Calculated properties

Chromium-site titanium (site 1 of 3) in tungsten chromium nitride (W5Cr3N8) [P3m1, no. 156] (doped with 16.7% titanium) was studied in BEEF-vdW, where its N(E) within ~0.4 eV of E_F equals 0.483 states/eV per atom, its spin polarization around the Fermi energy equals 18.41 %, its total magnetic moment per cell equals 9.646 Bohr magnetons and its largest atomic spin magnetic moment equals 1.930 Bohr magnetons.
Bi3Sc6Te2S [C2/m, no. 12] was studied in vdW-DF-cx, where its N(E) within ~0.4 eV of E_F equals 0.551 states/eV per atom.